According to DFT-r2SCAN, an N vacancy with added F near the Si3N4/Si(001) interface (0.3 Å from interface 1 on the amorphous Si3N4 side) (remark: one site in one model; the defect moves or rebonds away from this site; includes a wider rearrangement of the stack; its depth differs with its charge; not checked against measurements) has a F binding energy, EF at the center of the Si band gap, reference interstitial F 4.5 Å into amorphous Si3N4, positive when bound of 3.43 eV and a F passivation (binding) energy vs. interstitial F at 4.5 Å depth in amorphous Si3N4, EC − EF = 0 in Si, positive if bound of 2.67 eV.